Crystal  Symmetry  Method  Remark  Result
orthorhombic Ca3Pt3Ga  No. 63  r2SCAN  metallic, and in good metals electrons carry most of the heat  Pugh ratio (K/G) 2.54; v_l 3.75 km s⁻¹; v_t 1.91 km s⁻¹; average sound speed v_avg 2.14 km s⁻¹; θ_Debye 227 K; minimum phonon thermal conductivity 0.54 W/mK
trigonal ordered ScPt2In0.5Al0.5  No. 164  r2SCAN  -  5p-projected electron count per In site in the occupied bands 2.2; band center ε_5p − E_F of occupied In states -3.77 eV; 3p-projected electron count per Al site in the occupied bands 2.2; band center ε_3p − E_F of occupied Al states -3.67 eV
tetragonal Ca8As5Cl  No. 82  r2SCAN+rVV10  -  E_above_hull 0.0 meV atom⁻¹; cohesive energy E_c 4.02 eV/atom; theoretical density 3.46 g/cm^3
monoclinic Pd8Al2Si  No. 12  r2SCAN  -  d_NN(Pd–Si) 2.38 Å; d_NN(Pd–Al) 2.46 Å
Mn2(PO4)(P2O7)  P-1  HSE06  -  calculated direct gap E_g^dir 1.90 eV
rhombohedral Y4MgRu2Cu  No. 166  r2SCAN  -  zz component of the Mg electric-field-gradient tensor in its principal axis system -0.30 ×10²¹ V/m²; quadrupole asymmetry parameter for magnesium 0.00; unsigned quadrupole coupling constant (QCC) of Mg 1.44 MHz; highest nuclear quadrupole resonance frequency of magnesium 0.431 MHz; zz component of the Ru electric-field-gradient tensor in its principal axis system -0.64 ×10²¹ V/m²; quadrupole asymmetry parameter for ruthenium 0.00
Ni3Cu3Zn  P63/m  r2SCAN  -  V/N 11.2 A^3/atom
Rb2YPaSe4  P2/m  r2SCAN+rVV10  -  ρ × λ (worst axis) 219 ×10⁻¹⁶ Ω m²
tetragonal Zr12Zn3In  No. 123  r2SCAN  -  formation energy -0.17 eV/atom
cubic Ba2Sr6IrPd  No. 225  r2SCAN  -  Fermi-level DOS including spin-orbit effects 0.68 per eV per atom
trigonal KCaCrF6  No. 163  r2SCAN+U  -  calculated direct gap E_g^dir 4.29 eV
trigonal SmPu2O6  No. 164  HSE06  4f levels left out  calculated band-gap energy 0.00 eV